Computed values

metal-ferroelectric-metal stack of (001)-oriented Pca2_1 Hf0.5Zr0.5O2 and Si-terminated CoSi2(001) at zero bias, 8 cation planes thick, ordered alloy, fluorite-type CoSi2 strained to fit the film, abrupt single-domain model, polarization counted from cubic fluorite, with 1 O removed for each outermost cation at its top interface, at the bottom electrode / LDA on r2SCAN+rVV10 geometries (remark: the same calculation in r2SCAN+rVV10 missed its lab check; the electrode is strained by up to 5.1%; electrons in the film probably pin an interface's barrier; includes any change in the interface's bonding) / change in electron barrier height on polarisation reversal (pointing away from the electrode minus towards it): -0.31 eV
SnO2 (space group P42/mnm) with 1.04% of the O atoms replaced by I (5.7×10²⁰ cm⁻³), periodic array of neutral dopants, at the undoped r2SCAN lattice, site symmetry m, no spin-orbit coupling / LAK on r2SCAN geometries (remark: not checked against measurements; another form is close in energy, and other methods may prefer it) / shift of the valence band maximum on doping, referenced to the host atomic cores: -0.049 eV / spectral weight retained by the valence band edge: 63 % / I contribution to the valence band maximum: 6.8 % / doping-induced conduction band edge shift (aligned at the host cores): 0.010 eV / unfolded spectral weight of the conduction band minimum: 98 % / projection of the CBM state onto I: 1.0 %
single Co atom adsorbed on clean WC(0001) with W as the outermost layer / r2SCAN+rVV10 (remark: this method missed its lab check on metal adatoms) / Eb of the adatom relative to the free atom (negative = bound): -4.437 eV
CH3C(O)CHCHCHCH/Pt(111) adsorption system / optB88-vdW//rev-vdW-DF2 (remark: the same calculation in rev-vdW-DF2 missed its lab check) / ΔEf (vs. CH4(g), H2O(g), H2(g)): 5.31 eV
bare, unpassivated (10-10) GaN, O atom (bonded to C and Al, and to Ga of the surface) of intact adsorbed AlMe2(OiPr), coverage 1.01 per nm² / r2SCAN+rVV10 (remark: at best metastable, as a reacted form is lower) / O–C bond length: 1.46 Å / O–Al bond length: 1.86 Å / distance from adsorbate O to the bonded surface Ga atom: 1.93 Å / height h above the top non-H atom of the adsorbate-free slab: 1.7 Å
monoclinic ZrO2 (space group P21/c), As on O's site, on the O site with 4 Zr neighbours at a mean 2.21 Å, net spin 0 μB at charge +5 and 1 μB at charge +4, in a metastable form at charge +5 / DD-r2SCAN (remark: it has rearranged away from the named sites; one charge is never the lowest (negative U); an unsure charge correction) / (+5/+4) defect level above the top of the valence band: 2.09 eV / (+5/+4) defect level below the bottom of the conduction band: 3.92 eV
Al2O3 (amorphous, bare surface), surface O atom (bonded to 3 Al; 1.3 Å below the adsorbate-free surface's top heavy atom) beside intact adsorbed pyridine, coverage 0.90 per nm² / r2SCAN+rVV10 (remark: one small patch, and a learned potential made the glass; a bond of the surface opens) / d_min(O–Al): 1.72 Å / distance from O to its farthest bonded Al neighbor: 2.03 Å
2H-MoS2 (space group P63/mmc, #194), P–vacancy defect pair (P_S–V_Mo), 2H polytype, at the measured lattice, charge -3, atom: P with 3 S at 2.08 to 2.60 Å and 2 Mo at 2.47 Å, part of the defect / r2SCAN ΔSCF (remark: such values missed their lab check, which had only other elements; an unsure alignment) / P 2p core-level binding energy shift relative to substitutional P on the S site in charge state -1: 0.66 eV / P 2p initial-state CLS vs. P_S (q = -1): 0.76 eV
the reaction SiH3Cl* → SiH3* + Cl* on Co/Si-terminated CoSi(100) precovered with 1.9 (EtCp) per nm², 1.56 nm² cell / RPBE//rev-vdW-DF2 (remark: it may split as it lands) / intrinsic activation energy of the surface step, from the adsorbed reactant: 0.55 eV
AlH2(acetylacetonate) adsorbed on Al/Ru-terminated RuAl(110), acac: acetylacetonate / RPBE//rev-vdW-DF2 (remark: the same calculation in rev-vdW-DF2 missed its lab check on binding energies) / harmonic ΔG_ads at 200 °C, 10 Pa: -1.50 eV / harmonic ΔG_ads at 300 °C, 10 Pa: -1.22 eV / harmonic ΔG_ads at 400 °C, 10 Pa: -0.95 eV
a-SiO2 with an areal fluorine density of 4.1×10¹⁴ cm⁻², ligand transfer F* + SiCl(CH3)3 → Cl* + SiF(CH3)3, which hands Cl to a top Si atom (originally bonded to 3 O and 1 F), 1.45 nm² cell / transition-state theory on HSE06-D3(BJ)//r2SCAN+rVV10 (remark: r2SCAN+rVV10 missed its lab check on barriers; one patch of a glass that a learned potential made; the surface is metastable, as it has a lower form) / log10 of the reaction rate per free site (s⁻¹) from the gas at 1 Torr and 150 °C: -16.7 / log10 of the reaction rate per free site (s⁻¹) from the gas at 1 Torr and 250 °C: -13.5 / log10 of the reaction rate per free site (s⁻¹) from the gas at 1 Torr and 350 °C: -11.3 / base-10 logarithm of the forward rate constant in s⁻¹ at 150 °C, with the adsorbed state as the initial state: -10.4 / base-10 logarithm of the forward rate constant in s⁻¹ at 250 °C, with the adsorbed state as the initial state: -6.3 / base-10 logarithm of the forward rate constant in s⁻¹ at 350 °C, with the adsorbed state as the initial state: -3.4
rutile SnO2, Mn on the Sn site (Mn_Sn), charge -1, spin 2, about C2h symmetry, nucleus: Sn with 6 O at 2.06 to 2.10 Å, 3.66 Å from the atom with the most spin, mean of 2 alike / PBEsol on HSE06 geometries (remark: the isotropic part lacks core polarization) / isotropic ¹¹⁹Sn hyperfine coupling constant A_iso: -44.1 MHz / ¹¹⁹Sn dipolar hyperfine coupling T (A∥ = a_iso + 2T): -0.88 MHz
amorphous In-Zn mixed oxide with a molar In-to-Zn ratio of 2:1, O atom (bonded to 2 In and 2 Zn at 2.01 to 2.28 Å), defect-free, quenched sample 6 / HSE06 on r2SCAN geometries (remark: such values missed their lab check; a learned potential made the glass) / C_Q (e²qQ/h) of ¹⁷O: 1.83 MHz
w-ZnO:Ca with Ca at 41.7% of cation sites, stress-free, one quasi-random Zn28Ca20O48 cell, lowest unconstrained path found for polarization reversal in 48 formula units / DFT-r2SCAN (remark: not checked against measurements) / polarization switching barrier: 19.3 meV per formula unit
Si(100)-(2×1), with one H on each dimer atom, after adding 5.1 HCl per nm², one impact of a neutral 25 eV Ar atom, incident along the normal, aimed at a point 0.1 Å from the highest Si atom, on a line that passes 1.65 Å from Cl 1.1 Å above the top and 0.10 Å from Si at the top, slab at 0 K, depths below the host's highest atom, negative above it / r2SCAN molecular dynamics (remark: one trajectory, not a mean) / ΔE_pot at 45.7 fs: 9.93 eV / ΔE_pot at 69.9 fs: 10.07 eV / ΔE_pot at 92.1 fs: 14.73 eV / ΔE_pot at 132.6 fs: 17.72 eV / ΔE_pot at 580.8 fs: 9.68 eV
reaction AlH2(Me-amd)* → AlH(Me-amd)* + H* on Al/Cu-terminated θ-CuAl2(101), Me-amd: N,N'-dimethylacetamidinate / optB88-vdW//rev-vdW-DF2 (remark: the same calculation in rev-vdW-DF2 missed its lab check; no saddle, as the path falls straight to the products) / top of the proposed energy profile, referenced to the adsorbed reactant: 0.23 eV / energy of the highest point on the proposed path relative to the gas-phase reactant: -1.39 eV
zinc substituting for hafnium near the interface of amorphous HfO2 on amorphous InGaZnO4, 0.5 Å into the amorphous HfO2 from interface 2, at a site bonded to 8 O / DFT-HSE06 (remark: one site in one model; shallow levels aren't counted; includes a wider rearrangement of the stack) / stable charge state q at EF = EV (amorphous InGaZnO4): 2 e / equilibrium defect charge in the n-type limit, EF = EC of amorphous InGaZnO4: -2 e
first intermediate in the aqueous cleavage of the Hf-N bond of HfF3-NHHf(OH)3 (a cluster model of the oxidised surface of a nitride of Hf) by HF2⁻, 3 further explicit waters, etchant at 1 mol/L, a path on which the metal first binds the new group; at this point: with the bond whole and a new group other than water on the metal / B3LYP-D4/C-PCM / length of the Hf–N bond to the leaving group: 2.325 Å / internuclear separation R(Hf–O) of the new bond: 2.093 Å / angle subtended at the central atom by the added group and the leaving group: 91 deg
supported Mn_2 cluster on bare β-phase Si3N4(0001), lowest form found, unreacted with the surface / rev-vdW-DF2 (remark: the same calculation in r2SCAN+rVV10 missed its lab check; the flat form may be barely stable, or a saddle; the surface is metastable, as it has a lower form) / energy released per atom when isolated adatoms aggregate into the cluster (positive if exothermic): -0.55 eV / adatom detachment energy (one atom, final state an isolated adatom): -1.10 eV / average energy per atom needed to remove all atoms of the cluster from the surface to vacuum as free atoms: 3.71 eV
reaction MoH2(EtCp)* → MoH(EtCp)* + H* on Mo(110) / harmonic transition-state theory on r2SCAN+rVV10//rev-vdW-DF2 (remark: the same calculation in rev-vdW-DF2 missed its lab check on barriers; an adsorbate's ring lies on the surface, and has nearly left its metal) / log10 kb (s⁻¹ per site, unit coverages) at 300 °C: 9.0
Ca-doped tetragonal (P42/nmc) ZrO2 with Ca on 6.25% of cation sites and compensating vacancies on 3.12% of O sites, clamped to the polar phase's (111) plane at 0% biaxial strain, in its own lowest orientation, one quasi-random Zr30Ca2O62 cell / r2SCAN+rVV10 / mean qB(Ca): 1.60 e / mean qB(Zr): 2.69 e / mean qB(O): -1.35 e
gas-phase dissociative electron attachment e⁻ + Cr(CO)4(NMe3) → Cr(CO)4⁻ + NMe3 / PBE0-D3(BJ)//ωB97X-D3(BJ) (remark: not checked against measurements) / thermochemical threshold Eth(0 K): -0.32 eV
zircon (ZrSiO4), Y–vacancy defect pair (Y_Zr–V_O), in its lowest form at each charge / DD-r2SCAN (remark: not checked against measurements) / charge-state +1 relaxation volume, Fermi level pinned to the valence band edge: 7.7 Å3 / relaxation volume of the defect with charge +1, electron chemical potential at the CBM: 12.0 Å3 / change in formation energy per unit tensile biaxial strain in the (001) plane for charge state +1 with the Fermi level at the valence band maximum: -123 meV/% / strain derivative of the defect formation energy for uniaxial stress along [100] (tensile strain positive), charge state +1, EF at the VBM, minimum over defect orientations: -113 meV/% / max ∂E_form/∂ε for [100] uniaxial stress, tension positive, maximum taken over orientations, charge state q = +1, εF = VBM: -3 meV/%
WZ ZnO(0001) between Mo-terminated MoN(0001) plates with no voltage across them, 8 cation planes thick, NiAs-type MoN strained to fit the film, single domain / r2SCAN+rVV10 (remark: the same calculation in HSE06 missed its lab check; an interface reacted; a band edge is near the Fermi level in r2SCAN+rVV10, so carriers may spill into the film) / electron SBH at the interface on the tail side of the polarization vector: -0.80 eV / conduction-band offset from the electrode Fermi level (P toward the interface): -1.03 eV / Schottky barrier for holes ΦBp (P away from the contact): 1.98 eV / φBp at the interface where P points from the film into the electrode: 2.21 eV
hydroxylated monoclinic HfO2(001) slab carrying 7.6 bridging OH groups per square nanometer, band of the Hf-Cl stretch of Cl bonded to two Hf (one mode per cell) at the reacting site after the step O-H* + HfCl4 → O-HfCl3* + HCl, 1.1 nm² cell / rev-vdW-DF2 (remark: such values missed their lab check in r2SCAN+rVV10; the product may have lower forms; less sure, as it couples to atoms that were held) / harmonic frequency: 314 cm⁻¹
a single Pd adatom at a close-packed step of Au(100) / transition-state theory on PBEsol with r2SCAN+rVV10's prefactor (remark: the same calculation in r2SCAN+rVV10 missed its lab check on barriers) / k_hop,down per path (T = 25 °C): 8.6e-09 s⁻¹ / k_hop,down per path (T = 100 °C): 0.00012 s⁻¹ / k_hop,down per path (T = 250 °C): 6.0 s⁻¹ / k_hop,down per path (T = 400 °C): 2500 s⁻¹
SiO2/4H-SiC structure (polar faces) after nitridation, O vacancy (charge +2; 5.4 Å into the amorphous SiO2 from the interface at the C face (000-1) of 4H-SiC; nearest its centre are Si at 2.5 Å, O at 2.5 Å and O at 2.5 Å) in a stack / PBEsol on HSE06 geometries (remark: atoms' shifts narrowly missed their lab check; one small model of the interface; not converged with the cell's size) / initial-state Si 2p BE shift due to the defect for the atom with the lower of 2 distinct values 2.5 Å from its center: 0.40 eV / initial-state Si 2p core-level shift (CLS) in binding energy due to the defect for a single atom at 2.5 Å from its centre (higher in value of 2 inequivalent sites there): 1.33 eV / initial-state O 1s binding-energy shift caused by the defect (one atom 2.5 Å from the defect's centre, the 4th highest in value of 4 sorts there): 0.33 eV / initial-state contribution to the defect-induced O 1s binding-energy shift ΔEB of an individual atom 2.5 Å from the defect center (algebraically 3rd highest of 4 distinct shifts at that distance): 0.70 eV / change in O 1s binding energy on introducing the defect (initial-state model, single-atom value, 2nd highest among 4 kinds of site 2.5 Å from the defect centre): 1.18 eV / defect-induced chemical shift of the oxygen 1s binding energy (initial state, one atom, highest value among 4 environments at 2.5 Å from the defect centre): 1.27 eV
2H-MoTe2 (space group P63/mmc), Ag on Mo's site / r2SCAN+rVV10 with HSE06 band edges (remark: a charge may not be stable; a further charge may be stable) / lowest stable defect charge state: -2 e
amorphous In-Ga-Zn oxide (In:Ga:Zn = 5:1:3), In atom (bonded to 5 O; 3.16 Å from the defect) at interstitial H (charge -1; as H on metal; nearest metals Zn at 1.7 Å, In at 1.9 Å, Zn at 2.6 Å, In at 3.2 Å and In at 3.3 Å) / LAK on r2SCAN geometries (remark: such values missed their lab check, which had only other elements; a learned potential made the glass; usually not the lowest form at this charge; includes a lasting rearrangement of the glass) / quadrupole coupling constant C_Q of ¹¹⁵In: -240 MHz
N2 adsorbed on bare wurtzite ZnO(10-10), coverage 0.75 per nm², intact / RPBE-D3//r2SCAN+rVV10 / adsorption energy, defined as E(adsorbate/surface) − E(surface) − E(free adsorbate): -0.19 eV
bixbyite Y2O3, F–Zr defect pair (F_O–Zr_Y), charge -1, spin 1/2, on the Y site with 6 O at a mean 2.28 Å, about C1 symmetry, nucleus: O with 4 Y at 2.23 to 2.28 Å, 4.06 Å from the atom with the most spin / PBEsol on HSE06 geometries / ¹⁷O Fermi contact term: -11.9 MHz / anisotropic part b of the ¹⁷O hyperfine interaction (A∥ = a_iso + 2b): -2.83 MHz / CQ(¹⁷O): -0.82 MHz / atomic spin population (Voronoi partitioning): 0.056 electrons
Ba/Zr co-doped SrTiO3 perovskite (4 Ba replacing Sr and 4 Zr replacing Ti per 8 f.u.), one quasi-random cell, stress-free, space group P1, pseudocubic axes a ≤ b ≤ c / r2SCAN+rVV10 (remark: this method missed its lab check; the cell is polar, so this may be a frozen ferroelectric's response; omits the quantum motion that keeps real SrTiO3 non-polar) / wavenumber of the soft transverse optical phonon polarised along a: 65 cm⁻¹ / frequency of the b-polarised soft phonon: 114 cm⁻¹ / c-axis soft-mode frequency: 185 cm⁻¹ / soft-mode fraction of the ionic dielectric constant along a: 0.12 / soft-mode fraction of the ionic dielectric constant along b: 0.18 / c-axis soft-mode contribution normalized to the c-axis ionic dielectric constant: 0.21